Task: estimate the detailed balance with unit sticking on r²SCAN+rVV10//rev-vdW-DF2 result for O<sub>2</sub> on Rh(211) (remark: the same calculation in rev-vdW-DF2 missed its lab check on binding energies; some starts fell apart, so it may be short-lived; the slab's lower magnetic state isn't used).
Answer: log10 of the desorption rate constant in s⁻¹ at 200 °C -5.9, log10 of the desorption rate constant in s⁻¹ at 300 °C -2.0 and log10 of the desorption rate constant in s⁻¹ at 400 °C 0.7

Q: What does r²SCAN-D4/SMD//B3LYP-D4 give for cleavage of the Si–C bond in Si(CH<sub>3</sub>)<sub>2</sub>(OH)-CH<sub>3</sub>, a molecular model of low-k organosilicate glass, by the OH⁻ ion in water (3 additional explicit water molecules, 1 M etchant, associative pathway, not the lowest path found) (remark: this method missed its lab check)?
A: The Gibbs free energy barrier at 25 °C (largest rise from the reactants or any preceding minimum) is 144.9 kJ/mol.

Q: What does r²SCAN on HSE06 geometries give for a vacancy of Zn next to interstitial H in wurtzite ZnO (P63mc) (charge 0, spin 1/2, about C1 symmetry, nucleus: H with 1 O at 0.98 Å, part of the defect, 2.83 Å from the atom with the most spin)?
A: The A<sub>iso</sub>(¹H) is -0.07 MHz, the axial component b of the ¹H hyperfine tensor (with A∥ = a + 2b) is 1.68 MHz and the ∫(ρ↑ − ρ↓) dV over the atom's Voronoi cell is -0.002 electrons.

Q: What does RPBE give for the Σ11 (332)[1-10] symmetric tilt grain boundary in bcc W (remark: the same calculation in r2SCAN missed its lab check)?
A: The grain boundary energy per unit area is 2.279 J/m².

Task: estimate the PBEsol (partly with r²SCAN force constants) + T-matrix and Boltzmann transport result for W on Ga's site in zinc-blende GaP (F-43m) (charge -1, no free-carrier scattering, 1e20 defects/cm³) (remark: the same calculation in r2SCAN missed its lab check on dopants that give free carriers; from a small supercell, whose images affect the defect strongly).
Answer: LTC at 300 K with the defect modelled solely by its mass difference ΔM 35.7 W m-1 K-1

Q: What does HSE06 give for Au on Ge's site in diamond-cubic Ge (Fd-3m)?
A: The closest gold–germanium distance, charge state +1 is 2.44 Å, the Δr(Au) from the lattice site, q = +1 is 0.14 Å, the closest gold–germanium distance, charge state 0 is 2.43 Å, the Δr(Au) from the lattice site, q = 0 is 0.11 Å, the closest gold–germanium distance, charge state -1 is 2.42 Å and the Δr(Au) from the lattice site, q = -1 is 0.04 Å.

Task: estimate the PBEsol ΔSCF on r²SCAN geometries result for As on Si's site next to interstitial O in diamond cubic Si (Fd-3m) (charge +1, atom: As with 4 Si at 2.38 to 2.43 Å and 1 O at 2.95 Å, part of the defect) (remark: such values missed their lab check; one k-point can split like atoms by about 0.3 eV).
Answer: As 3d core-level binding energy shift relative to substitutional As on the Si site in charge state +1 -0.13 eV

Task: estimate the r²SCAN+rVV10//rev-vdW-DF2 result for the dissociation step *Ir(CH<sub>2</sub>CHCH)(CO)<sub>3</sub> → *Ir(CO)<sub>3</sub> + *CH<sub>2</sub>CHCH on the (211) facet of Ir (remark: the same calculation in rev-vdW-DF2 missed its lab check; the barrier may be far too high, as the path may not begin at the reactant's lowest pose; only an estimate, as no saddle converged).
Answer: activation energy (E<sub>a</sub>) relative to the adsorbed reactant state 0.65 eV

Task: estimate the r2SCAN result for an O atom (bonded to 3 In and 1 Zn; 2.53 Å from the defect) at an O vacancy (charge 0; the missing O was bonded to 1 In, 1 Ga and 1 Zn; nearest metals Zn at 1.5 Å, Ga at 1.7 Å, In at 2.7 Å, Zn at 3.2 Å and Zn at 3.4 Å) in amorphous phase of In-Ga-Zn-O with 5:1:6 cation stoichiometry (remark: not checked against measurements; a learned potential made the glass; it may ionize in a larger cell; with the core hole its sign may differ).
Answer: initial-state ΔBE(O 1s) vs. the O mean in the defect-free film 0.49 eV and initial-state ΔBE(O 1s) vs. the same atom without the defect -0.18 eV

Task: estimate the optB88-vdW//r²SCAN+rVV10 result for the reaction C5H13O2Si* → C3H7* + C2H6O2Si* at a full inhibitor layer of trimethoxy(propyl)silane (bound by Si(nPr)(OMe)3 → SiC5H13O2* + CH2O* + ½ H2; 2.0 per nm²) on clean Mo(110) (1.54 nm² surface unit cell) (remark: r2SCAN+rVV10 missed its lab check on layers' densities and losses; a higher saddle may lie on the way).
Answer: activation energy barrier 0.97 eV

Task: estimate the PBE0-D3(BJ)//ωB97X-D3(BJ) result for the gas-phase dissociative electron attachment e⁻ + TiCp2Me2 → TiCp2Me + CH3⁻ (remark: not checked against measurements).
Answer: 0 K thermochemical threshold energy 1.71 eV

Q: What does rev-vdW-DF2 give for CH<sub>3</sub> adlayer on the Al-terminated Al<sub>3</sub>Ti (110) facet (1.4 nm² surface supercell) (remark: at best metastable in rev-vdW-DF2)?
A: The eΦ at an adsorbate coverage of 7.1 per nm² is 4.74 eV, the eΦ at an adsorbate coverage of 8.6 per nm² is 4.63 eV, the average QTAIM (Bader) charge per adsorbate at 8.6 nm⁻² is -0.69 e, the eΦ at an adsorbate coverage of 10.0 per nm² is 4.58 eV and the average QTAIM (Bader) charge per adsorbate at 10.0 nm⁻² is -0.70 e.

Task: estimate the PBEsol result for hexagonal Ta<sub>3</sub>Bi<sub>2</sub>S<sub>6</sub> (P6<sub>3</sub>/mcm, hexagonal) (structure optimized with r2SCAN).
Answer: ballistic-limit conductance per cross-sectional area, current crossing the (0001) plane 0.137 ×10¹⁵ S/m², ballistic-limit conductance per cross-sectional area, current crossing the (10-10) plane 0.215 ×10¹⁵ S/m², ballistic-limit conductance per cross-sectional area, current crossing the (11-20) plane 0.218 ×10¹⁵ S/m² and ballistic-limit conductance per cross-sectional area, current crossing the (10-11) plane 0.221 ×10¹⁵ S/m²

Task: estimate the RPBE//rev-vdW-DF2 result for Me-amd adsorbed on Co/Si-terminated CoSi(100) (Me-amd: N,N'-dimethylacetamidinate) (remark: the same calculation in rev-vdW-DF2 missed its lab check).
Answer: formation energy E<sub>f</sub> with respect to gaseous CH<sub>4</sub>, NH<sub>3</sub> and H<sub>2</sub> 4.35 eV

Task: estimate the r2SCAN result for Ba-Ta co-doped m-Hf<sub>0.5</sub>Zr<sub>0.5</sub>O<sub>2</sub> (P21/c), 6.25 cat% Ba and 12.5 cat% Ta (fully relaxed, single Hf<sub>13</sub>Zr<sub>13</sub>Ta<sub>4</sub>Ba<sub>2</sub>O<sub>64</sub> SQS) (remark: not checked against measurements; the monoclinic phase is strongly distorted).
Answer: shortest edge length of the pseudo-cubic unit cell 5.162 Å, median of the three pseudocubic lattice parameters 5.209 Å and largest of the three pseudocubic cell lengths 5.442 Å

Task: estimate the ωB97M-V//ωB97X-D3(BJ) result for the gas-phase dissociative electron attachment e⁻ + BH2(AsH3) → BH2⁻ + AsH3 (remark: not checked against measurements; a ground state's spin is unsure; the neutral has a lower form).
Answer: 0 K thermochemical threshold energy 0.76 eV

Task: estimate the HSE06-D3//r²SCAN+rVV10 result for AsMe3 adsorbed on hydroxylated α-Al2O3(0001), with 15.3 bridging OH per nm² (coverage 0.73 per nm², intact) (remark: not checked against measurements).
Answer: adsorption energy, defined as E(adsorbate/surface) − E(surface) − E(free adsorbate) -0.63 eV

Task: estimate the DD-PBE0 on HSE06 geometries result for Nb<sub>Si</sub> in alpha-quartz SiO<sub>2</sub> (P3<sub>2</sub>21, trigonal) (charge 0, spin 1/2, about C2 symmetry, nucleus: O with 1 Si at 1.61 Å and 1 Nb at 1.90 Å, 1.9 Å from the atom with the most spin, mean of 2 alike).
Answer: isotropic ¹⁷O hyperfine constant A<sub>iso</sub> 2.59 MHz, b(¹⁷O) in A∥ = a + 2b -5.85 MHz, ¹⁷O quadrupolar coupling constant C<sub>Q</sub> -2.97 MHz and ∫(ρ↑ − ρ↓) dV over the atom's Voronoi cell 0.043 electrons

Task: estimate the r²SCAN+rVV10//rev-vdW-DF2 result for dissociation of adsorbed PH<sub>2</sub> into PH* and H* on Si-terminated Mo<sub>3</sub>Si(110) (remark: not checked against measurements).
Answer: surface reaction energy ΔE, each adsorbate in its own cell -0.39 eV

Task: estimate the r²SCAN on HSE06 geometries result for W<sub>i</sub> in monoclinic HfO<sub>2</sub> (charge +1, spin 1/2, about C1 symmetry, nucleus: O with 4 Hf at 2.13 to 2.35 Å, 2.85 Å from the atom with the most spin) (remark: in a test radical the isotropic part was over 25% off the all-electron value).
Answer: isotropic ¹⁷O hyperfine constant A<sub>iso</sub> -32.9 MHz and b(¹⁷O) in A∥ = a + 2b -6.78 MHz

Task: estimate the transition-state theory on optB88-vdW//r²SCAN+rVV10 result for the reaction [C5H4N]* + HfCp(NMe2)3 → NMe2* + [C5H4N]Hf(C5H5)(NMe2)2* (HfCp(NMe2)3 = (cyclopentadienyl)tris(dimethylamido)hafnium) at a full inhibitor layer of pyridine (bound by pyridine → C5H4N* + ½ H2; 4.7 per nm²), less one molecule per cell, on clean Cu(111) (lateral cell area 1.48 nm², under 10 Pa of gas) (remark: not checked against measurements; a surface atom is drawn up, over an unknown barrier; from a constrained structure, not a true saddle; with estimated vibrations).
Answer: lg(k/s⁻¹) for the reaction starting from the adsorbed state, 250 °C -15.8

Task: estimate the ωB97M-V//ωB97X-D3(BJ) result for the gas-phase dissociative electron attachment e⁻ + Sn(OH)(Me-amd) → Sn(OH)⁻ + Me-amd (Me-amd: N,N'-dimethylacetamidinato) (remark: not checked against measurements).
Answer: 0 K thermochemical threshold energy 2.69 eV

Task: estimate the LAK on r²SCAN geometries result for an H atom (neighbours Ga at 1.62 Å (which has 3 O), Zn at 1.77 Å (4 O); nearest O at 2.50 and 2.60 Å) at interstitial H (charge -1; as H on metal; nearest metals Ga at 1.6 Å, Zn at 1.8 Å, Ga at 3.0 Å, Zn at 3.2 Å and Ga at 3.3 Å) in InGaZnO<sub>4</sub> (amorphous, low density, 5.24 g/cm³) (remark: such values missed their lab check, which had only other elements; a learned potential made the glass; usually not the lowest form at this charge).
Answer: ²H C_Q 0.071 MHz and EFG asymmetry parameter η 0.39

Q: What does G0W0 from r²SCAN + r²SCAN relaxation energies give for B<sub>N</sub> in wurtzite AlN (P6<sub>3</sub>mc, hexagonal) (remark: an unsure finite-size correction; the host's gap may be too narrow; not converged with the cell's size; not checked against measurements)?
A: The (4+/3+) charge transition level above the VBM is 1.49 eV.

Q: What does r2SCAN give for an isolated 1.77 nm thick (111) slab of cubic RuSi (Pm-3m, cubic) (21 atomic layers thick, Si-terminated top and bottom, current in the [1-21] direction at 300 K) (remark: not checked against measurements)?
A: The conductance per unit width in the ballistic limit (Fermi energy shifted by -0.2 eV) is 10.9 G₀/nm, the conductance per unit width in the ballistic limit (Fermi energy shifted by -0.1 eV) is 10.3 G₀/nm, the conductance per unit width in the ballistic limit (Fermi energy shifted by +0.1 eV) is 9.38 G₀/nm and the conductance per unit width in the ballistic limit (Fermi energy shifted by +0.2 eV) is 8.42 G₀/nm.

Task: estimate the r²SCAN+rVV10 result for wurtzite AlN with Mg on 16.7% of the cation sites and Ti on 16.7% of the cation sites ((0001) film at -1% biaxial strain, one quasi-random Al32Mg8Ti8N48 cell) (remark: this method missed its lab check).
Answer: ordinary component of the high-frequency dielectric tensor, E ⊥ c 4.94 and high-frequency dielectric constant parallel to the c axis 5.24

Q: What does rev-vdW-DF2//r²SCAN+rVV10 give for the reaction Cl* → Cl(g) (desorption of a radical) at a surface C atom on otherwise H-covered (000-1) surface of 4H-SiC (H on an adjacent C, 0.98 nm² surface cell) (remark: not checked against measurements)?
A: The ΔE<sub>des</sub> is 3.79 eV.

Task: estimate the PBEsol result for orthorhombic BiPd (Cmc2<sub>1</sub>, orthorhombic) (r²SCAN meta-GGA geometry, axes labelled c, a, b from longest to shortest).
Answer: ballistic-limit conductance per cross-sectional area, current crossing the (111) plane 0.517 ×10¹⁵ S/m²

Q: What does PBEsol (partly with r²SCAN force constants) + T-matrix and Boltzmann transport give for Ge<sub>As</sub> in zinc-blende AlAs (-1 charge state, excluding phonon scattering by free carriers) (remark: the same calculation in r2SCAN missed its lab check on dopants that give free carriers; the defect's scattering is probably a little low; the change in the bonds probably reaches beyond the atoms calculated)?
A: The concentration of defects at which the phonon thermal conductivity at 300 K falls by 10% is 6.1e+19 cm^-3.

Q: What does dielectric-dependent range-separated hybrid r²SCAN give for an adatom of Cu on free-standing monolayer 2H-MoTe2 (remark: the same atoms are lower as another defect; such values missed their lab check)?
A: The (+/0) charge transition level above the VBM is 1.08 eV, the (+/0) charge transition level below the CBM is 0.82 eV and the defect level ε(+1/0) with respect to the vacuum level is -4.32 eV.

Q: What does r²SCAN-D4//ωB97X-D3(BJ) give for the gas-phase DEA reaction CoOCl<sub>2</sub> + e⁻ → CoOCl + Cl⁻ (remark: not checked against measurements; the double hybrid and the other functionals disagree)?
A: The 0 K thermochemical threshold energy is -1.14 eV.

Q: What does PBEsol on r²SCAN+rVV10 geometries give for a free-standing (100) film of 3 cation layers cut from anatase (I41/amd) TiO2 (bare) (remark: not checked against measurements; these methods wrongly put other TiO2 phases below rutile)?
A: The bulk energy of the corresponding polymorph with respect to rutile (P42/mnm) is -63.4 meV per cation.